DFT results

## gaseous WCl(OH), name: chloro(hydroxo)tungsten
ωB97M-V//ωB97X-D3(BJ) results
remark: not checked against measurements
E(neutral) − E(anion) at the anion's equilibrium geometry: 1.77 eV

## gaseous SiN, name: silicon mononitride
B2GP-PLYP-D3(BJ)//ωB97X-D3(BJ) results
remark: not checked against measurements; an electronic state is unsure
E(neutral) − E(anion) at the anion's equilibrium geometry: 3.21 eV

## gaseous Ru(Me-amd)2, name: bis(N,N'-dimethylacetamidinato)ruthenium
B2GP-PLYP-D3(BJ)//ωB97X-D3(BJ) results
remark: not checked against measurements; spin-contaminated; an electronic state is unsure; more diffuse functions might bind the anion more
E(neutral) − E(anion) at the anion's equilibrium geometry: -0.41 eV

## gaseous OsO, name: osmium monoxide
B2GP-PLYP-D3(BJ)//ωB97X-D3(BJ) results
remark: not checked against measurements
E(neutral) − E(anion) at the anion's equilibrium geometry: 2.07 eV

## gaseous AlCl(NH3), name: amminechloroaluminium
r²SCAN-D4//ωB97X-D3(BJ) results
remark: not checked against measurements; the ion is at best metastable
vertical detachment energy of the anion (weakly bound fragments): 0.59 eV

## gaseous CHBr, name: bromomethylene
r²SCAN-D4//ωB97X-D3(BJ) results
remark: not checked against measurements
E(neutral) − E(anion) at the anion's equilibrium geometry: 1.83 eV

## gaseous 2-C5F8, name: octafluoro-2-pentyne
PBE0-D3(BJ)//ωB97X-D3(BJ) results
remark: not checked against measurements
E(neutral) − E(anion) at the anion's equilibrium geometry: 2.65 eV

## gaseous CoHCl2, name: dichlorohydridocobalt
CCSD(T)//ωB97X-D3(BJ) results
remark: not checked against measurements; not a one-electron transition, so may not be a spectrum's first strong band
E(neutral) − E(anion) at the anion's equilibrium geometry: 4.39 eV

## gaseous SF4Br, name: bromotetrafluorosulfur
CCSD(T)//ωB97X-D3(BJ) results
remark: not checked against measurements
E(neutral) − E(anion) at the anion's equilibrium geometry: 4.41 eV

## gaseous CrO2Cl, name: chlorodioxochromium
B2GP-PLYP-D3(BJ)//ωB97X-D3(BJ) results
remark: not checked against measurements
E(neutral) − E(anion) at the anion's equilibrium geometry: 2.86 eV

## gaseous BH3(OH2), name: aquatrihydridoboron
r²SCAN-D4//ωB97X-D3(BJ) results
remark: not checked against measurements; the ion is at best metastable
vertical detachment energy of the anion (weakly bound fragments): 0.82 eV

## gaseous Zr(NH2)2, name: diamidozirconium
B2GP-PLYP-D3(BJ)//ωB97X-D3(BJ) results
remark: not checked against measurements; spin-contaminated
E(neutral) − E(anion) at the anion's equilibrium geometry: 0.52 eV

## gaseous Al(Me-amd), name: (N,N'-dimethylacetamidinato)aluminium
B2GP-PLYP-D3(BJ)//ωB97X-D3(BJ) results
remark: not checked against measurements; the ion is at best metastable
E(neutral) − E(anion) at the anion's equilibrium geometry: 0.32 eV

## gaseous Ta(O)H, name: hydridooxotantalum
ωB97M-V//ωB97X-D3(BJ) results
remark: not checked against measurements
E(neutral) − E(anion) at the anion's equilibrium geometry: 1.41 eV

## gaseous NiI, name: nickel monoiodide
PBE0-D3(BJ)//ωB97X-D3(BJ) results
remark: not checked against measurements; the double hybrid and the other functionals disagree; a ground state's spin is unsure; probably a little low, as the bonds to iodine come out too short
E(neutral) − E(anion) at the anion's equilibrium geometry: 1.55 eV

## gaseous RuMeF3, name: trifluoro(methyl)ruthenium
ωB97M-V//ωB97X-D3(BJ) results
remark: not checked against measurements
E(neutral) − E(anion) at the anion's equilibrium geometry: 4.04 eV

## gaseous ZrMeF, name: fluoro(methyl)zirconium
PBE0-D3(BJ)//ωB97X-D3(BJ) results
remark: not checked against measurements
E(neutral) − E(anion) at the anion's equilibrium geometry: 0.76 eV

## gaseous RuO2(OH)2, name: dihydroxodioxoruthenium
CCSD(T)//ωB97X-D3(BJ) results
remark: not checked against measurements; a large triples correction
E(neutral) − E(anion) at the anion's equilibrium geometry: 2.44 eV

## gaseous Fe(iPr-amd), name: (N,N'-diisopropylacetamidinato)iron
B2GP-PLYP-D3(BJ)//ωB97X-D3(BJ) results
remark: not checked against measurements
E(neutral) − E(anion) at the anion's equilibrium geometry: 0.34 eV

## gaseous CF3CF=CHF, name: (Z)-1,2,3,3,3-pentafluoropropene
ωB97M-V//ωB97X-D3(BJ) results
remark: not checked against measurements; the ion is twisted about the double bond; the ion is at best metastable
E(neutral) − E(anion) at the anion's equilibrium geometry: 1.52 eV

## gaseous CuCp(C2Me2), name: (2-butyne)(cyclopentadienyl)copper
ωB97M-V//ωB97X-D3(BJ) results
remark: not checked against measurements; the ion is at best metastable
E(neutral) − E(anion) at the anion's equilibrium geometry: 2.10 eV

## gaseous WF3, name: tungsten trifluoride
CCSD(T)//ωB97X-D3(BJ) results
remark: not checked against measurements
E(neutral) − E(anion) at the anion's equilibrium geometry: 1.37 eV

## gaseous Ni(CO)3(NCMe), name: (acetonitrile)tricarbonylnickel
B2GP-PLYP-D3(BJ)//ωB97X-D3(BJ) results
remark: not checked against measurements; spin-contaminated
vertical detachment energy of the anion (weakly bound fragments): 1.32 eV

## gaseous Mo(NtBu), name: (tert-butylimido)molybdenum
CCSD(T)//ωB97X-D3(BJ) results
remark: not checked against measurements
E(neutral) − E(anion) at the anion's equilibrium geometry: 1.02 eV

## gaseous Ni(CO)2(NMe3), name: dicarbonyl(trimethylamine)nickel
PBE0-D3(BJ)//ωB97X-D3(BJ) results
remark: not checked against measurements; the double hybrid and the other functionals disagree; more diffuse functions might bind the anion more; the ion is at best metastable
E(neutral) − E(anion) at the anion's equilibrium geometry: 0.20 eV

## gaseous CHFClI, name: chlorofluoroiodomethane
ωB97M-V//ωB97X-D3(BJ) results
remark: not checked against measurements; spin-contaminated; not a one-electron transition, so may not be a spectrum's first strong band
vertical detachment energy of the anion (weakly bound fragments): 3.36 eV

## gaseous CF3COOH, name: trifluoroacetic acid
ωB97M-V//ωB97X-D3(BJ) results
remark: not checked against measurements; the ion is at best metastable
E(neutral) − E(anion) at the anion's equilibrium geometry: 1.20 eV

## gaseous HfCpBr, name: bromo(cyclopentadienyl)hafnium
CCSD(T)//ωB97X-D3(BJ) results
remark: not checked against measurements
E(neutral) − E(anion) at the anion's equilibrium geometry: 0.86 eV

## gaseous Ru(dmae)2, name: bis(2-dimethylaminoethoxo)ruthenium
ωB97M-V//ωB97X-D3(BJ) results
remark: not checked against measurements
E(neutral) − E(anion) at the anion's equilibrium geometry: 0.25 eV

## gaseous RhCp(py), name: (cyclopentadienyl)(pyridine)rhodium
PBE0-D3(BJ)//ωB97X-D3(BJ) results
remark: not checked against measurements; lacks the spin-orbit correction
E(neutral) − E(anion) at the rearranged anion geometry: 1.75 eV

## gaseous RhCl(PF3), name: chloro(trifluorophosphine)rhodium
PBE0-D3(BJ)//ωB97X-D3(BJ) results
remark: not checked against measurements
E(neutral) − E(anion) at the anion's equilibrium geometry: 3.28 eV

## gaseous NiF, name: nickel monofluoride
ωB97M-V//ωB97X-D3(BJ) results
remark: not checked against measurements; a ground state's spin is unsure; an electronic state is unsure; not a one-electron transition, so may not be a spectrum's first strong band
E(neutral) − E(anion) at the anion's equilibrium geometry: 1.50 eV